Calculated properties

1. reaction Rh(CH2CHCHCH2)(Cp)* → Rh(Cp)* + CH2CHCHCH2* on Rh(111) precovered with 7.6 CO per nm², 1.57 nm² of surface per periodic cell: optB88-vdW//rev-vdW-DF2 (remark: the same calculation in rev-vdW-DF2 missed its lab check on clean surfaces' barriers; a lower path may have been missed; DFT didn't follow the whole path) energy of the transition state relative to the gas-phase reactant -1.50 eV
2. hydrogen loss from adsorbed CH₃CH₂I (CH₃CH₂I* → CH₂CH₂I* + H*) on the Ru(0001) slab carrying 1.9 preadsorbed C5H4Me groups per nm², 1.59 nm² of surface per periodic cell: rev-vdW-DF2 (remark: this method missed its lab check on clean surfaces' barriers; any barrier to entering the layer is left out; the saddle is mainly another motion than the bond's breaking; further bonds break past the saddle; the top lies below the separated reactants or products) energy of the transition state relative to the gas-phase reactant -1.14 eV
3. the reaction HCOOH* → HCOO* + H* on Ir(211) precovered with 9.1 CO per nm², 1.09 nm² cell: rev-vdW-DF2 (remark: this method missed its lab check on clean surfaces' barriers; any barrier to entering the layer is left out) energy of the transition state relative to the gas-phase reactant -0.13 eV
4. reaction Ru(tmm)(CO)3* → Ru(tmm)(CO)2* + CO* on Al-terminated RuAl(100) precovered with 14.9 Al per nm², 1.61 nm² cell, tmm: trimethylenemethane: RPBE//rev-vdW-DF2 (remark: the saddle has no imaginary mode on a rigid slab; the surface itself rearranges; the layer is metastable; the top lies below the separated reactants or products) energy of the transition state relative to the gas-phase reactant 0.40 eV
5. SiCl₄* → SiCl₃* + Cl* over Si-terminated tetragonal WSi₂(112) in the presence of 4.0 N(CH₃)₂ per nm², 1.24 nm² of surface per periodic cell: RPBE//rev-vdW-DF2 (remark: the barrier may be too low, as DFT didn't follow the whole path) energy of the transition state relative to the gas-phase reactant 1.34 eV
6. the reaction Mo(CH2CHCH2)Cp(CO)2* → Mo(CH2CHCH2)(CO)2* + (Cp)* on Mo(321): rev-vdW-DF2 (remark: this method missed its lab check) energy of the transition state relative to the gas-phase reactant -5.16 eV